Compound & Space group & Case & Functional & Remark & Bulk modulus B_0 [GPa] \\
\hline
Zn₂Pd₂La & I4/mmm & - & r2SCAN & - & 96 \\
Sn₄NiPd & P4/mmm & - & SevenNet-l3i5 (machine-learned potential) & - & 74 \\
Zn₄Ag₄Cu & I4/mmm & - & PBEsol & - & 118 \\
Hg₂Cd₃S₃Te₂ & I4̄m2 & - & PBEsol & - & 52 \\
Al₃Ga₂BAs₆ & Cm & - & GFN1-xTB (tight binding) & - & 70 \\
KVHFBr2 & Pmmm & - & SevenNet-0 (machine-learned potential) & - & 34 \\
ScIrPdB2 & I-4m2 & on the lattice of ScIrCoB2 & r2SCAN & - & 327 \\
Sr2TiRuO6 & Fm-3m & - & r2SCAN & - & 193 \\
AlFeHf₂ & P4/mmm & - & PET-OMat-S (machine-learned potential) & - & 128 \\
Zn₂Li₂Sr₃Sb₄ & P3̄m1 & - & PBEsol & - & 40 \\
Pt₃Te₂ & R32 & - & PBEsol & - & 123 \\
CuAg₂NTe₄ & I4̄ & - & PET-MAD-S 1.6 (machine-learned potential) & doubtful: it relaxed to a cell whose proportions differ from the given one's by over 8% & 54 \\
BaCaP₂Te₃Se₃ & P1 & - & PET-MAD-S 1.6+D3(BJ) (machine-learned potential) & - & 26 \\
Co₁₀MoTa & R3̄ & - & SevenNet-l3i5 (machine-learned potential) & - & 207 \\
Bi₂Ni₂YCe & P4̄m2 & - & PET-OMat-S (machine-learned potential) & - & 77 \\
Rb₂Cd₂SbBi & P4mm & fixed Rb₂Cd₂AsBi cell & PBEsol & - & 31 \\